Compound; Space group; Functional; E_form [eV atom⁻¹]
CsPbO6I; P312; hybrid DFT (HSE06); -0.7
Ba3CoO6; C2/m; DFT (r2SCAN); -2.0
Sr2PtZn; P4/mmm; DFT (LDA); -0.4
YAgTe2; P3m1; PET-OMAD-S (machine-learned potential); -0.9
BaRh2O6; P-31m; hybrid DFT (HSE06); -1.1
CaZrPd2; P4/mmm; DFT-PBEsol; -0.7
La2Ru4Si3GeN2; Amm2; DFT-PBEsol; -0.8
BaSrCa2O2Se2; P3m1; DFT (r2SCAN); -2.5